DFT results

Task: estimate the r²SCAN result for Mg1 Pd6 Si4 (space group P6̄m2).
Answer: R(450 nm) 51 %, R(550 nm) 47 %, R(633 nm) 50 % and R(650 nm) 52 %